Relaxed structures from a DFT study of these cases:
- tricarbonyl(trimethylenemethane)ruthenium adsorbed on a full inhibitor layer of octylphosphonic acid (bound by OctPO3H2 → PC8H18O3* + ½ H2; 5.0 per nm²) on bare TiN(100)
- the reaction [C8H18O3P]* + Ru(tmm)(CO)3 → [C8H18O3P]Ru(tmm)(CO)2* + CO (Ru(tmm)(CO)3 = tricarbonyl(trimethylenemethane)ruthenium) at a full inhibitor layer of octylphosphonic acid (bound by OctPO3H2 → PC8H18O3* + ½ H2; 5.0 per nm²) on bare TiN(100)
- the reaction Ru(tmm)(CO)3 → Ru(tmm)(CO)2* + CO* (Ru(tmm)(CO)3 = tricarbonyl(trimethylenemethane)ruthenium) at a full inhibitor layer of octylphosphonic acid (bound by OctPO3H2 → PC8H18O3* + ½ H2; 5.0 per nm²) on bare TiN(100)
- tricarbonyl(trimethylenemethane)ruthenium adsorbed on a full inhibitor layer of octylphosphonic acid (bound by OctPO3H2 → PC8H18O3* + ½ H2; 5.0 per nm²), less one molecule per cell, on bare TiN(100)
- the reaction Ru(tmm)(CO)3 → Ru(tmm)(CO)2* + CO* (Ru(tmm)(CO)3 = tricarbonyl(trimethylenemethane)ruthenium) at a full inhibitor layer of octylphosphonic acid (bound by OctPO3H2 → PC8H18O3* + ½ H2; 5.0 per nm²), less one molecule per cell, on bare TiN(100)
- the reaction [C8H18O3P]* + Ru(tmm)(CO)3 → [C8H18O3P]Ru(tmm)(CO)2* + CO (Ru(tmm)(CO)3 = tricarbonyl(trimethylenemethane)ruthenium) at a full inhibitor layer of octylphosphonic acid (bound by OctPO3H2 → PC8H18O3* + ½ H2; 5.0 per nm²), less one molecule per cell, on bare TiN(100)

They can include metastable forms and reference structures, such as a clean host or a free molecule. Learned potentials proposed many of the starting structures, and made any amorphous part.

A slab (C79H168N80O30P9RuTi80), relaxed in r2SCAN+rVV10 with the first 80 atoms held:
447
Lattice="13.3585 0 0 0 13.3585 0 0 0 37.5" pbc="T T F"
N 0 0 6
N 6.679 0 6
Ti 4.676 0.668 6
Ti 11.355 0.668 6
N 2.672 1.336 6
N 9.351 1.336 6
Ti 0.668 2.004 6
Ti 7.347 2.004 6
N 5.343 2.672 6
N 12.023 2.672 6
Ti 3.34 3.34 6
Ti 10.019 3.34 6
N 1.336 4.008 6
N 8.015 4.008 6
Ti 6.011 4.676 6
Ti 12.691 4.676 6
N 4.008 5.343 6
N 10.687 5.343 6
Ti 2.004 6.011 6
Ti 8.683 6.011 6
N 0 6.679 6
N 6.679 6.679 6
Ti 4.676 7.347 6
Ti 11.355 7.347 6
N 2.672 8.015 6
N 9.351 8.015 6
Ti 0.668 8.683 6
Ti 7.347 8.683 6
N 5.343 9.351 6
N 12.023 9.351 6
Ti 3.34 10.019 6
Ti 10.019 10.019 6
N 1.336 10.687 6
N 8.015 10.687 6
Ti 6.011 11.355 6
Ti 12.691 11.355 6
N 4.008 12.023 6
N 10.687 12.023 6
Ti 2.004 12.691 6
Ti 8.683 12.691 6
Ti 0 0 8.112
Ti 6.679 0 8.112
N 4.676 0.668 8.112
N 11.355 0.668 8.112
Ti 2.672 1.336 8.112
Ti 9.351 1.336 8.112
N 0.668 2.004 8.112
N 7.347 2.004 8.112
Ti 5.343 2.672 8.112
Ti 12.023 2.672 8.112
N 3.34 3.34 8.112
N 10.019 3.34 8.112
Ti 1.336 4.008 8.112
Ti 8.015 4.008 8.112
N 6.011 4.676 8.112
N 12.691 4.676 8.112
Ti 4.008 5.343 8.112
Ti 10.687 5.343 8.112
N 2.004 6.011 8.112
N 8.683 6.011 8.112
Ti 0 6.679 8.112
Ti 6.679 6.679 8.112
N 4.676 7.347 8.112
N 11.355 7.347 8.112
Ti 2.672 8.015 8.112
Ti 9.351 8.015 8.112
N 0.668 8.683 8.112
N 7.347 8.683 8.112
Ti 5.343 9.351 8.112
Ti 12.023 9.351 8.112
N 3.34 10.019 8.112
N 10.019 10.019 8.112
Ti 1.336 10.687 8.112
Ti 8.015 10.687 8.112
N 6.011 11.355 8.112
N 12.691 11.355 8.112
Ti 4.008 12.023 8.112
Ti 10.687 12.023 8.112
N 2.004 12.691 8.112
N 8.683 12.691 8.112
Ti 4.677 0.677 10.235
Ti 11.354 0.658 10.229
Ti 0.663 2.006 10.231
Ti 7.353 2.004 10.225
Ti 3.338 3.337 10.223
Ti 10.02 3.339 10.225
N 8.013 4.004 10.246
Ti 6 4.66 10.219
Ti 12.685 4.671 10.226
Ti 1.993 6.014 10.23
Ti 8.699 5.986 10.212
N 6.68 6.68 10.233
Ti 11.375 7.345 10.224
Ti 4.655 7.354 10.215
N 9.351 8.014 10.232
Ti 0.678 8.683 10.228
Ti 7.332 8.712 10.215
N 12.028 9.352 10.249
Ti 3.346 10.024 10.233
Ti 10.029 10.035 10.218
Ti 6.011 11.352 10.223
Ti 12.689 11.359 10.237
Ti 2.005 12.687 10.227
Ti 8.677 12.685 10.238
N 0.001 0 10.26
N 6.678 0 10.261
N 2.669 1.335 10.257
N 9.352 1.331 10.26
N 5.344 2.67 10.257
N 12.019 2.667 10.26
N 1.334 4.008 10.258
N 4.001 5.345 10.25
N 10.691 5.343 10.251
N 0.001 6.677 10.258
N 2.669 8.019 10.258
N 5.339 9.351 10.258
N 1.336 10.687 10.26
N 8.017 10.69 10.254
N 4.01 12.027 10.261
N 10.684 12.024 10.263
Ti 6.684 6.682 12.209
Ti 9.349 8.011 12.209
N 11.362 0.648 12.292
N 4.671 0.694 12.313
N 0.656 2.02 12.306
N 7.356 1.993 12.289
N 3.348 3.332 12.287
N 10.01 3.352 12.298
Ti 8.03 4.024 12.346
N 6.008 4.709 12.294
N 12.693 4.661 12.293
Ti 3.993 5.351 12.341
N 1.992 6.03 12.305
N 8.676 6.027 12.332
N 4.693 7.329 12.283
N 11.34 7.363 12.31
N 0.677 8.67 12.297
N 7.354 8.664 12.337
Ti 12.03 9.35 12.34
N 3.336 10.039 12.309
N 10.027 9.991 12.288
N 6.023 11.338 12.285
N 12.681 11.363 12.324
N 2.015 12.679 12.289
N 8.674 12.695 12.325
Ti 6.684 0.007 12.367
Ti 2.672 1.343 12.357
Ti 9.347 1.327 12.383
Ti 5.349 2.686 12.381
Ti 12.015 2.675 12.367
Ti 1.326 4.005 12.378
Ti 10.674 5.347 12.374
Ti 13.349 6.677 12.366
Ti 2.672 8.016 12.388
Ti 5.361 9.346 12.399
Ti 1.335 10.692 12.362
Ti 8.007 10.663 12.38
Ti 4.009 12.02 12.384
Ti 10.674 12.008 12.374
Ti 13.351 13.353 12.382
O 0.211 0.07 14.366
O 2.464 1.259 14.437
O 9.552 1.376 14.36
O 5.568 2.881 14.361
O 7.903 3.953 14.4
O 1.527 4.084 14.362
O 3.766 5.28 14.431
O 10.835 5.394 14.36
O 2.908 8.089 14.362
O 5.204 9.223 14.397
O 12.249 9.388 14.407
O 8.203 10.641 14.373
O 4.221 12.13 14.363
O 6.501 13.276 14.445
O 11.811 2.553 14.451
O 13.11 6.565 14.468
O 1.141 10.6 14.46
O 10.464 11.828 14.493
P 6.592 3.68 15.149
H 5.08 5.202 15.118
P 1.224 0.804 15.228
H 3.787 1.1 15.24
P 10.574 2.082 15.237
P 2.535 4.814 15.23
P 11.814 6.177 15.211
H 11.487 8.28 15.176
P 3.974 8.796 15.191
P 9.201 11.379 15.25
P 5.231 12.877 15.22
H 13.144 2.381 15.297
H 9.219 3.729 15.319
H 1.067 6.359 15.328
P 13.279 10.146 15.26
H 2.56 10.392 15.306
H 11.773 11.664 15.338
H 7.816 13.018 15.306
O 5.992 5.074 15.554
O 11.113 7.502 15.699
O 4.54 0.785 15.83
O 0.513 2.032 15.895
O 9.87 3.294 15.94
O 1.815 6.028 15.913
O 3.276 10.023 15.891
O 12.528 11.346 15.929
O 8.504 12.614 15.917
H 5.139 7.014 16.179
H 11.785 0.339 16.271
H 3.774 3.089 16.256
H 12.847 4.427 16.349
H 1.152 8.419 16.273
H 10.274 9.556 16.311
H 2.452 12.454 16.305
H 7.628 2.005 16.409
H 6.371 11.17 16.385
C 11.035 1.05 16.626
C 3.053 3.822 16.627
C 4.496 7.801 16.573
C 0.413 9.131 16.649
C 1.697 13.169 16.643
C 6.939 2.815 16.671
C 12.175 5.223 16.686
C 9.578 10.323 16.651
C 5.648 11.935 16.679
H 10.129 0.478 16.845
H 2.155 3.271 16.916
H 11.233 4.734 16.943
H 12.882 8.557 16.921
H 8.635 9.798 16.852
H 4.725 11.409 16.935
H 0.796 12.597 16.879
H 5.999 2.338 16.96
H 3.594 7.322 16.963
H 6.134 9.021 17.277
H 8.364 4.233 17.494
H 4.529 5.108 17.557
H 0.304 6.477 17.641
H 1.787 10.495 17.62
H 7.035 13.316 17.617
H 3.068 1.145 17.657
H 12.415 2.347 17.677
C 5.229 8.555 17.68
H 10.981 11.582 17.707
C 7.496 3.655 17.819
C 3.61 4.585 17.832
C 2.17 0.568 17.886
C 11.516 1.767 17.888
C 12.757 5.933 17.908
C 0.943 9.859 17.886
C 10.092 10.988 17.927
C 6.135 12.754 17.875
H 5.37 0.129 18.15
H 6.739 4.377 18.141
H 2.89 5.349 18.144
H 4.598 9.366 18.059
H 1.398 1.282 18.192
H 10.752 2.476 18.223
H 12.034 6.667 18.284
H 0.161 10.513 18.289
H 9.335 11.68 18.313
H 6.232 6.813 18.443
H 2.074 8.137 18.5
H 12.512 0.009 18.636
H 8.563 1.972 18.61
H 0.409 4.165 18.598
H 11.164 9.238 18.571
H 4.57 2.851 18.679
H 3.194 12.221 18.708
C 5.595 7.621 18.825
H 7.122 11.061 18.756
C 11.812 0.773 19.005
C 7.887 2.755 18.98
C 3.891 3.651 19.004
C 13.094 4.93 19.01
C 1.386 8.864 18.952
C 10.445 9.954 18.993
C 2.468 12.976 19.039
C 6.433 11.857 19.067
H 4.681 7.137 19.193
H 10.892 0.233 19.268
H 6.995 2.227 19.342
H 2.96 3.151 19.298
H 12.183 4.397 19.311
H 0.519 8.286 19.29
H 9.554 9.367 19.253
H 1.557 12.421 19.299
H 5.512 11.346 19.378
H 7.225 8.775 19.628
H 9.486 3.945 19.8
H 2.965 10.04 19.818
H 5.436 4.837 19.919
H 1.325 6.043 19.936
H 7.967 13.083 19.941
H 3.946 0.827 20.025
H 13.335 1.928 19.986
C 6.292 8.318 19.983
H 11.916 11.176 19.965
C 8.553 3.475 20.142
C 12.393 1.43 20.247
C 4.494 4.358 20.21
C 0.388 5.559 20.235
C 2.063 9.511 20.151
C 11.038 10.581 20.246
C 3.008 0.319 20.278
H 5.667 9.146 20.339
C 7.031 12.599 20.252
H 7.909 4.293 20.489
H 3.828 5.173 20.525
H 6.359 0.054 20.557
H 2.31 1.112 20.582
H 11.719 2.228 20.586
H 13.102 6.358 20.626
H 1.402 10.28 20.574
H 10.32 11.294 20.675
H 7.196 6.537 20.777
H 3.055 7.717 20.815
H 9.445 1.687 20.931
H 12.126 8.831 20.872
H 1.279 3.735 20.954
H 13.293 13.006 21.049
H 5.367 2.584 21.054
C 6.594 7.38 21.142
H 7.922 10.843 21.109
H 3.9 11.915 21.129
C 2.428 8.512 21.242
C 8.841 2.528 21.298
C 0.668 4.558 21.349
C 11.447 9.573 21.314
C 12.633 0.456 21.392
C 4.744 3.425 21.387
C 7.302 11.687 21.439
C 3.244 12.735 21.45
H 5.654 6.944 21.505
H 7.894 2.085 21.636
H 1.515 8.016 21.591
H 3.793 2.983 21.708
H 13.082 4.103 21.671
H 10.566 9.013 21.654
H 2.294 12.262 21.731
H 11.685 13.331 21.663
H 6.355 11.245 21.78
H 8.267 8.472 21.939
H 4.104 9.561 22.1
H 10.514 3.573 22.176
H 13.019 10.77 22.154
H 6.387 4.511 22.257
H 2.341 5.571 22.253
C 7.321 8.047 22.3
H 8.935 12.816 22.263
H 4.822 0.489 22.395
H 0.853 1.549 22.359
C 3.147 9.135 22.431
C 9.543 3.165 22.487
C 12.13 10.231 22.505
C 13.241 1.112 22.623
C 5.42 4.1 22.573
C 1.369 5.164 22.557
C 7.985 12.383 22.606
C 3.855 0.051 22.67
H 6.731 8.898 22.663
H 8.958 4.023 22.844
H 2.558 9.981 22.807
H 12.61 1.955 22.933
H 4.82 4.962 22.894
H 0.786 6.019 22.923
H 11.466 10.996 22.93
H 7.372 13.233 22.936
H 3.222 0.893 22.98
H 8.16 6.231 23.073
H 3.963 7.295 23.183
H 13.152 8.458 23.169
H 10.306 1.312 23.261
H 2.139 3.311 23.326
H 6.206 2.29 23.417
H 8.841 10.6 23.44
C 7.602 7.095 23.455
H 4.639 11.599 23.517
H 0.675 12.666 23.468
C 9.739 2.176 23.628
C 3.395 8.152 23.567
C 12.54 9.259 23.603
C 1.567 4.172 23.694
C 0.06 0.154 23.792
C 5.633 3.163 23.755
H 6.653 6.7 23.833
C 8.25 11.457 23.785
C 4.05 12.462 23.847
H 8.761 1.785 23.93
H 2.434 7.747 23.906
H 0.591 3.774 23.994
H 11.643 8.771 24.002
H 4.663 2.774 24.086
O 11.674 5.871 24.068
H 7.296 11.042 24.135
H 12.443 13.086 24.059
H 9.342 8.125 24.235
H 3.075 12.06 24.151
H 5.11 9.154 24.443
H 0.857 10.412 24.353
H 11.446 3.121 24.578
H 7.335 4.189 24.624
H 3.264 5.137 24.643
C 8.382 7.739 24.592
H 9.937 12.533 24.62
C 4.133 8.767 24.748
C 13.304 9.939 24.73
H 5.718 0.137 24.77
H 1.673 1.214 24.783
C 10.441 2.774 24.836
C 6.351 3.819 24.926
C 2.267 4.772 24.903
C 8.967 12.141 24.94
C 0.689 0.8 25.019
H 7.834 8.58 25.024
C 4.73 13.113 25.043
H 9.887 3.639 25.21
C 11.736 6.142 25.179
H 3.566 9.599 25.173
H 12.699 10.718 25.201
H 5.784 4.671 25.309
H 1.704 5.621 25.295
H 8.383 12.985 25.32
H 4.145 0.598 25.419
H 0.07 1.62 25.393
H 8.59 7.025 25.393
H 4.296 8.036 25.543
H 0.242 9.231 25.505
H 10.531 2.049 25.648
H 2.378 4.043 25.71
H 0.817 0.079 25.829
H 6.495 3.117 25.751
H 9.142 11.453 25.768
H 4.862 12.405 25.863
O 10.582 9.354 26.827
C 11.06 8.317 26.891
H 9.557 4.79 26.99
Ru 11.808 6.564 27.047
H 11.782 3.71 27.116
C 0.282 7.099 27.146
O 1.376 7.412 27.275
C 9.917 5.537 27.685
C 12.083 4.475 27.819
H 9.17 6.211 28.086
H 13.028 4.317 28.324
C 11.071 5.244 28.476
C 11.553 6.337 29.262
H 10.836 7.024 29.694
H 12.487 6.223 29.798

A slab (C79H168N80O30P9RuTi80), relaxed in r2SCAN+rVV10 with the first 80 atoms held:
447
Lattice="13.3585 0 0 0 13.3585 0 0 0 37.5" pbc="T T F"
N 0 0 6
N 6.679 0 6
Ti 4.676 0.668 6
Ti 11.355 0.668 6
N 2.672 1.336 6
N 9.351 1.336 6
Ti 0.668 2.004 6
Ti 7.347 2.004 6
N 5.343 2.672 6
N 12.023 2.672 6
Ti 3.34 3.34 6
Ti 10.019 3.34 6
N 1.336 4.008 6
N 8.015 4.008 6
Ti 6.011 4.676 6
Ti 12.691 4.676 6
N 4.008 5.343 6
N 10.687 5.343 6
Ti 2.004 6.011 6
Ti 8.683 6.011 6
N 0 6.679 6
N 6.679 6.679 6
Ti 4.676 7.347 6
Ti 11.355 7.347 6
N 2.672 8.015 6
N 9.351 8.015 6
Ti 0.668 8.683 6
Ti 7.347 8.683 6
N 5.343 9.351 6
N 12.023 9.351 6
Ti 3.34 10.019 6
Ti 10.019 10.019 6
N 1.336 10.687 6
N 8.015 10.687 6
Ti 6.011 11.355 6
Ti 12.691 11.355 6
N 4.008 12.023 6
N 10.687 12.023 6
Ti 2.004 12.691 6
Ti 8.683 12.691 6
Ti 0 0 8.112
Ti 6.679 0 8.112
N 4.676 0.668 8.112
N 11.355 0.668 8.112
Ti 2.672 1.336 8.112
Ti 9.351 1.336 8.112
N 0.668 2.004 8.112
N 7.347 2.004 8.112
Ti 5.343 2.672 8.112
Ti 12.023 2.672 8.112
N 3.34 3.34 8.112
N 10.019 3.34 8.112
Ti 1.336 4.008 8.112
Ti 8.015 4.008 8.112
N 6.011 4.676 8.112
N 12.691 4.676 8.112
Ti 4.008 5.343 8.112
Ti 10.687 5.343 8.112
N 2.004 6.011 8.112
N 8.683 6.011 8.112
Ti 0 6.679 8.112
Ti 6.679 6.679 8.112
N 4.676 7.347 8.112
N 11.355 7.347 8.112
Ti 2.672 8.015 8.112
Ti 9.351 8.015 8.112
N 0.668 8.683 8.112
N 7.347 8.683 8.112
Ti 5.343 9.351 8.112
Ti 12.023 9.351 8.112
N 3.34 10.019 8.112
N 10.019 10.019 8.112
Ti 1.336 10.687 8.112
Ti 8.015 10.687 8.112
N 6.011 11.355 8.112
N 12.691 11.355 8.112
Ti 4.008 12.023 8.112
Ti 10.687 12.023 8.112
N 2.004 12.691 8.112
N 8.683 12.691 8.112
Ti 4.675 0.676 10.24
Ti 11.353 0.658 10.229
Ti 0.664 2.006 10.232
Ti 7.352 2.004 10.226
Ti 3.338 3.336 10.224
Ti 10.02 3.338 10.225
N 8.014 4.004 10.246
Ti 6 4.658 10.22
Ti 12.684 4.672 10.226
N 4.002 5.344 10.25
Ti 1.994 6.014 10.231
Ti 8.7 5.986 10.211
N 6.68 6.679 10.233
Ti 11.376 7.344 10.223
Ti 4.654 7.352 10.213
N 9.352 8.014 10.232
Ti 0.679 8.686 10.228
Ti 7.334 8.711 10.212
Ti 3.345 10.024 10.233
Ti 10.029 10.036 10.218
Ti 6.012 11.354 10.222
Ti 12.689 11.358 10.233
Ti 2.003 12.687 10.228
Ti 8.676 12.686 10.237
N -0.001 0.001 10.26
N 6.677 0.001 10.262
N 2.669 1.334 10.259
N 9.351 1.332 10.26
N 5.344 2.668 10.259
N 12.02 2.667 10.26
N 1.334 4.008 10.259
N 10.691 5.343 10.252
N 0.002 6.678 10.26
N 2.669 8.018 10.261
N 5.34 9.352 10.253
N 12.028 9.351 10.251
N 1.337 10.688 10.265
N 8.017 10.69 10.253
N 4.01 12.027 10.26
N 10.684 12.024 10.264
Ti 6.685 6.68 12.208
Ti 9.348 8.011 12.208
N 11.359 0.648 12.291
N 4.667 0.688 12.328
N 0.655 2.021 12.307
N 7.355 1.992 12.288
N 3.347 3.33 12.287
N 10.01 3.352 12.297
Ti 8.031 4.023 12.345
N 6.008 4.708 12.295
N 12.694 4.661 12.293
Ti 3.994 5.351 12.34
N 1.993 6.031 12.307
N 8.677 6.027 12.332
N 4.694 7.327 12.276
N 11.341 7.363 12.308
N 0.679 8.669 12.295
N 7.357 8.664 12.329
Ti 12.028 9.35 12.345
N 3.338 10.039 12.309
N 10.027 9.992 12.289
N 6.021 11.34 12.288
N 12.675 11.366 12.309
N 2.013 12.679 12.291
N 8.672 12.696 12.323
Ti 6.679 0.005 12.368
Ti 2.669 1.341 12.36
Ti 9.345 1.327 12.384
Ti 5.348 2.683 12.382
Ti 12.014 2.676 12.367
Ti 1.326 4.005 12.379
Ti 10.675 5.348 12.378
Ti 13.351 6.676 12.368
Ti 2.674 8.021 12.395
Ti 5.37 9.344 12.382
Ti 1.339 10.694 12.392
Ti 8.006 10.666 12.377
Ti 4.012 12.021 12.361
Ti 10.67 12.009 12.378
Ti 13.347 13.353 12.381
O 0.189 0.08 14.368
O 2.451 1.249 14.445
O 9.548 1.375 14.364
O 11.805 2.554 14.448
O 5.578 2.871 14.364
O 7.911 3.947 14.398
O 1.531 4.087 14.364
O 3.775 5.275 14.427
O 10.838 5.4 14.364
O 2.932 8.104 14.374
O 5.251 9.197 14.365
O 12.248 9.385 14.404
O 1.112 10.635 14.4
O 8.193 10.654 14.369
O 4.22 12.092 14.427
O 13.116 6.561 14.467
O 10.461 11.833 14.492
O 6.486 13.279 14.457
P 6.601 3.674 15.149
H 5.085 5.189 15.108
P 1.201 0.812 15.232
H 3.753 1.094 15.238
P 10.571 2.082 15.24
P 2.541 4.818 15.228
P 11.821 6.181 15.214
H 11.506 8.286 15.179
P 4.028 8.789 15.18
P 13.304 10.145 15.235
P 9.2 11.378 15.246
H 13.131 2.398 15.29
H 9.224 3.734 15.32
H 1.077 6.368 15.325
H 3.522 10.851 15.288
P 5.233 12.896 15.255
H 7.833 13.028 15.325
H 11.8 11.656 15.366
O 5.999 5.068 15.545
O 11.129 7.508 15.704
O 4.515 0.798 15.833
O 0.501 2.051 15.889
O 9.873 3.296 15.942
O 1.83 6.039 15.905
O 3.439 10.064 15.89
O 8.508 12.609 15.933
O 12.54 11.316 15.953
H 5.17 6.977 16.087
H 1.254 8.449 16.166
H 11.783 0.342 16.283
H 3.762 3.083 16.262
H 10.288 9.557 16.27
H 2.394 12.456 16.337
H 7.636 2.007 16.426
H 12.843 4.42 16.351
C 4.573 7.771 16.535
H 6.412 11.241 16.46
C 11.029 1.051 16.632
C 3.055 3.832 16.63
C 0.498 9.116 16.587
C 9.581 10.305 16.629
C 6.948 2.822 16.679
C 12.181 5.226 16.689
C 5.67 11.994 16.738
C 1.652 13.189 16.661
H 10.123 0.476 16.841
H 8.648 9.761 16.822
H 2.15 3.297 16.931
H 13.001 8.499 16.871
H 0.744 12.627 16.895
H 6.005 2.351 16.971
H 11.235 4.748 16.954
H 3.7 7.3 16.989
H 4.769 11.446 17.021
H 6.19 9.1 17.051
H 8.386 4.228 17.499
H 4.567 5.088 17.537
H 1.814 10.55 17.524
H 0.342 6.447 17.633
C 5.416 8.519 17.564
H 7.044 0.03 17.678
H 3.015 1.181 17.668
H 12.402 2.336 17.706
H 10.921 11.626 17.697
C 7.503 3.67 17.822
C 3.633 4.598 17.822
C 1.045 9.838 17.819
C 2.124 0.595 17.898
C 11.491 1.767 17.901
C 12.781 5.931 17.906
C 10.097 10.945 17.917
C 6.136 12.833 17.926
H 6.774 6.917 18.028
H 6.756 4.411 18.121
H 2.937 5.39 18.121
H 4.789 9.242 18.1
H 5.366 0.214 18.175
H 1.345 1.303 18.205
H 10.73 2.488 18.216
H 12.08 6.688 18.278
H 2.375 8.218 18.267
H 0.242 10.408 18.303
H 11.388 9.305 18.392
H 9.305 11.545 18.378
H 0.37 4.131 18.606
C 6.072 7.573 18.559
H 12.458 0.009 18.685
H 8.53 1.983 18.661
H 4.532 2.849 18.704
H 3.197 12.287 18.725
C 1.647 8.84 18.801
C 10.595 9.88 18.888
H 7.138 11.178 18.853
C 11.752 0.777 19.031
C 7.863 2.785 19.006
C 3.885 3.681 19.013
C 13.093 4.928 19.017
H 5.308 6.915 18.989
H 0.869 8.152 19.148
H 9.794 9.159 19.1
C 6.406 11.945 19.132
C 2.434 13.007 19.05
H 10.823 0.243 19.274
H 2.938 3.224 19.325
H 12.166 4.437 19.339
H 7.541 8.981 19.266
H 1.543 12.411 19.287
H 6.956 2.281 19.366
H 5.49 11.398 19.396
C 6.786 8.305 19.685
H 3.076 10.204 19.652
H 9.476 3.953 19.83
H 5.494 4.804 19.895
H 1.398 5.959 19.903
H 13.24 1.955 20.032
C 2.33 9.479 20
H 11.856 11.246 19.962
H 3.829 0.927 20.072
H 7.826 13.253 20.077
C 8.524 3.519 20.163
C 4.523 4.395 20.198
C 0.434 5.544 20.222
H 8.233 6.795 20.203
H 6.065 8.949 20.206
C 11.137 10.45 20.19
C 2.921 0.358 20.306
C 12.305 1.44 20.284
H 3.761 7.907 20.325
C 6.916 12.703 20.348
H 7.896 4.365 20.471
H 3.906 5.26 20.48
H 12.634 8.945 20.467
H 6.18 0.106 20.644
H 2.174 1.1 20.618
H 11.615 2.225 20.618
H 13.205 6.393 20.598
H 1.598 10.056 20.581
C 7.44 7.373 20.694
H 10.326 10.931 20.756
C 3.006 8.456 20.904
H 9.358 1.739 21.036
H 1.218 3.687 20.982
H 6.696 6.639 21.033
H 5.308 2.616 21.114
C 11.825 9.402 21.053
H 3.959 12.032 21.144
H 13.246 13.04 21.087
H 2.269 7.707 21.218
H 7.951 11.039 21.222
H 11.126 8.586 21.285
C 12.563 0.47 21.43
C 8.759 2.603 21.356
C 4.719 3.494 21.41
C 0.663 4.556 21.36
C 7.212 11.79 21.528
C 3.207 12.766 21.46
H 8.805 8.78 21.594
H 7.795 2.19 21.68
H 3.746 3.106 21.738
H 13.053 4.169 21.704
H 2.303 12.185 21.688
H 11.626 13.323 21.698
H 4.436 9.772 21.835
H 6.307 11.225 21.789
C 8.004 8.097 21.908
C 3.656 9.062 22.139
H 13.03 10.834 22.112
H 6.395 4.548 22.249
H 2.413 5.467 22.218
H 0.726 1.67 22.33
H 10.434 3.627 22.256
H 7.222 8.734 22.342
C 12.407 9.96 22.344
H 0.666 8.56 22.436
H 4.6 0.678 22.497
C 9.435 3.271 22.544
C 1.413 5.155 22.542
H 5.02 7.45 22.524
H 8.612 13.107 22.493
C 13.173 1.154 22.648
C 5.411 4.189 22.575
H 9.314 6.516 22.556
C 3.692 0.105 22.723
H 2.913 9.654 22.688
H 8.869 4.167 22.828
C 7.72 12.526 22.759
H 4.841 5.084 22.857
H 0.901 6.069 22.869
H 2.944 0.842 23.045
H 12.494 1.943 23
C 8.525 7.15 22.979
H 11.598 10.329 22.987
C 4.255 8.017 23.069
C 13.242 8.938 23.103
H 6.968 13.26 23.08
H 7.713 6.473 23.271
H 3.476 7.295 23.34
H 12.614 8.075 23.346
H 10.085 1.435 23.449
H 2.093 3.312 23.427
H 0.745 12.738 23.425
H 6.149 2.401 23.507
H 8.838 10.901 23.605
H 4.748 11.786 23.554
C 9.543 2.341 23.744
C 1.545 4.212 23.732
C 0.148 0.217 23.806
C 5.586 3.297 23.796
C 8.051 11.597 23.919
C 3.98 12.503 23.869
H 11.599 12.526 23.86
H 8.537 2.009 24.027
H 0.547 3.87 24.032
H 9.923 8.488 23.963
H 4.604 2.94 24.129
H 5.647 9.33 24.089
H 1.148 10.36 24.138
H 7.174 10.978 24.143
H 3.083 11.908 24.077
O 11.91 5.806 24.245
C 9.051 7.874 24.209
C 4.858 8.613 24.333
C 0.52 9.495 24.368
H 0.79 0.744 24.521
C 12.28 13.044 24.538
H 7.293 4.335 24.638
H 8.29 8.539 24.628
H 11.275 3.202 24.728
H 3.262 5.166 24.655
C 10.227 2.978 24.943
C 6.298 3.999 24.944
C 2.244 4.864 24.916
H 1.151 8.752 24.862
H 4.1 9.145 24.914
H 5.334 0.44 24.96
H 11.727 0.505 25.003
H 9.347 7.174 24.993
H 5.295 7.844 24.974
H 9.373 12.944 24.988
H 13.121 9.825 25.081
C 4.429 13.212 25.139
H 9.74 3.922 25.203
H 1.71 5.764 25.231
C 8.487 12.335 25.178
H 5.74 4.881 25.27
C 11.924 6.184 25.326
H 12.555 12.339 25.325
H 3.658 0.543 25.494
H 7.696 13.002 25.532
H 10.191 2.327 25.82
H 6.419 3.342 25.809
H 2.306 4.194 25.776
H 4.643 12.505 25.943
H 8.729 11.641 25.985
O 10.842 9.585 26.646
C 11.263 8.534 26.816
H 9.563 5.11 27.049
Ru 11.9 6.761 27.149
C 0.394 7.212 27.306
H 11.698 3.926 27.402
O 1.496 7.478 27.459
C 9.914 5.885 27.719
H 9.183 6.626 28.016
C 11.999 4.72 28.074
C 10.994 5.587 28.608
H 12.897 4.543 28.652
C 11.487 6.704 29.351
H 10.786 7.458 29.686
H 12.376 6.576 29.957
